- Cs1 Cu2 I4 K1 (I222): r2SCAN+rVV10 I 5p orbital occupancy per atom 5.6, occupied I 5p band center relative to the valence band maximum -2.09 eV
- Sc1 Sn2 Zn2 (Cmcm): DFT-r2SCAN Sn 5p orbital occupancy per atom 3.0, band center ε_5p − E_F of occupied Sn states -3.34 eV
- I4 K2 Mg1 (P21/m): r2SCAN+rVV10 K 3p orbital occupancy per atom 6.0, occupied K 3p band center relative to the valence band maximum -12.74 eV, I 5p orbital occupancy per atom 5.7, occupied I 5p band center relative to the valence band maximum -1.06 eV
- Sr2Ge2S5 (P21/c): DFT-r2SCAN Ge 4s orbital occupancy per atom 1.3, occupied Ge 4s band center relative to the valence band maximum -9.16 eV, Ge 4p orbital occupancy per atom 2.3, S 3p orbital occupancy per atom 4.9, occupied S 3p band center relative to the valence band maximum -1.87 eV
- CH5N5O6PbS (P-1): r2SCAN+rVV10 N 2p orbital occupancy per atom 3.0, occupied N 2p band center relative to the valence band maximum -6.63 eV, H 1s orbital occupancy per atom 0.5, occupied H 1s band center relative to the valence band maximum -7.89 eV, S 3p orbital occupancy per atom 4.3, occupied S 3p band center relative to the valence band maximum -1.45 eV
- C13H11CoNO6 (P-1): r2SCAN+rVV10 N 2p orbital occupancy per atom 3.5, occupied N 2p band center relative to the valence band maximum -5.37 eV, H 1s orbital occupancy per atom 0.5, occupied H 1s band center relative to the valence band maximum -7.05 eV, Co 3d orbital occupancy per atom 7.2, occupied Co 3d band center relative to the valence band maximum -1.84 eV
- Cr1 Ga2 In1 S6 (C2/c): DFT-r2SCAN Cr 3d orbital occupancy per atom 4.6, occupied Cr 3d band center relative to the valence band maximum -2.21 eV, S 3p orbital occupancy per atom 4.7, occupied S 3p band center relative to the valence band maximum -2.66 eV
- GeTe2F12 (Pnnm): DFT-r2SCAN Ge 4s orbital occupancy per atom 0.5, occupied Ge 4s band center relative to the valence band maximum -7.16 eV, Ge 4p orbital occupancy per atom 0.7, occupied Ge 4p band center relative to the valence band maximum -4.14 eV, Te 5s orbital occupancy per atom 1.6, occupied Te 5s band center relative to the valence band maximum -6.91 eV
- Cu2 Mg1 Zn2 (R-3m): DFT-r2SCAN Cu 3d orbital occupancy per atom 9.8, band center ε_3d − E_F of occupied Cu states -3.43 eV, Zn 3d orbital occupancy per atom 10, band center ε_3d − E_F of occupied Zn states -7.75 eV
- Hf2 Nb2 Ta1 Ti4 (P-1): DFT-r2SCAN Hf 5d orbital occupancy per atom 3.1, band center ε_5d − E_F of occupied Hf states -1.61 eV, Ti 3d orbital occupancy per atom 2.9, band center ε_3d − E_F of occupied Ti states -1.49 eV, Ta 5d orbital occupancy per atom 4.0, band center ε_5d − E_F of occupied Ta states -1.71 eV
- Cs1 K1 Mo3 O10 (P-1): DFT-r2SCAN Cs 5p orbital occupancy per atom 6.0, occupied Cs 5p band center relative to the valence band maximum -5.42 eV, K 3p orbital occupancy per atom 6.0, occupied K 3p band center relative to the valence band maximum -10.65 eV, Mo 4d orbital occupancy per atom 3.4, occupied Mo 4d band center relative to the valence band maximum -3.56 eV
- Br2 Cl4 Np1 Rb2 (I4/mmm): r2SCAN+U Rb 4p orbital occupancy per atom 6.0, occupied Rb 4p band center relative to the valence band maximum -9.36 eV, Np 6d orbital occupancy per atom 2.2, Np 5f orbital occupancy per atom 3.8, occupied Np 5f band center relative to the valence band maximum -0.68 eV, Br 4p orbital occupancy per atom 5.4
- As3 La2 Mn1 Rh4 (P-4m2): DFT-r2SCAN Rh 4d orbital occupancy per atom 8.3, band center ε_4d − E_F of occupied Rh states -2.95 eV, As 4s orbital occupancy per atom 1.5, band center ε_4s − E_F of occupied As states -12.02 eV, As 4p orbital occupancy per atom 3.5, band center ε_4p − E_F of occupied As states -4.34 eV
- 1T-PdSe2 (P-3m1): r2SCAN+rVV10 Pd 4d orbital occupancy per atom 8.7, band center ε_4d − E_F of occupied Pd states -4.01 eV, Se 4p orbital occupancy per atom 4.3, band center ε_4p − E_F of occupied Se states -3.59 eV
- BaPd12Si6 (R-3m): DFT-r2SCAN Ba 5p orbital occupancy per atom 6.0, band center ε_5p − E_F of occupied Ba states -13.73 eV, Pd 4d orbital occupancy per atom 9.3, band center ε_4d − E_F of occupied Pd states -3.77 eV, Si 3p orbital occupancy per atom 2.8, band center ε_3p − E_F of occupied Si states -4.32 eV
- C16H18Cu3N2O18P4 (P-1): r2SCAN+rVV10 N 2p orbital occupancy per atom 3.4, occupied N 2p band center relative to the valence band maximum -7.00 eV, H 1s orbital occupancy per atom 0.6, occupied H 1s band center relative to the valence band maximum -6.34 eV, Cu 3d orbital occupancy per atom 9.2, occupied Cu 3d band center relative to the valence band maximum -1.90 eV